DFT results

According to r²SCAN+D3(BJ), InAl2P2Bi (space group No. 8) has a computed Eg of 0.9 eV.